Calculated properties

α-quartz SiO2 in P3221, complex of an interstitial Cu atom and a N atom occupying an O lattice site, charge +2, spin 1, about C1 symmetry, nucleus: O with 2 Si at 1.59 to 1.63 Å, 2.61 Å from the atom with the most spin | HSE06 hybrid DFT | atomic p spin population ρp (PAW sphere): 0.038 electrons
monoclinic HfO2 in P21/c, Cu on Hf's site, charge -2, spin 1/2, about C1 symmetry, nucleus: O with 1 Cu at 1.96 Å and 3 Hf at 2.12 to 2.23 Å, 1.96 Å from the atom with the most spin | HSE06 hybrid DFT | atomic p spin population ρp (PAW sphere): 0.037 electrons